rhombohedral Zn2GaBiO6 (R3) by SevenNet-0 (machine-learned potential) → elastic tensor component C44 41.11 GPa, Poisson's ratio ν_H in the Hill approximation 0.354, longitudinal sound velocity v_l (polycrystalline) 5.457 km s⁻¹, S-wave velocity of the polycrystalline material 2.591 km s⁻¹, Debye temperature (elastic) 383.2 K
monoclinic MgMn3SeTe3 (C2) by HISS → direction-averaged hole mass m_h (harmonic mean) 0.559 mₑ, max. atomic spin moment m_s 4.650 μB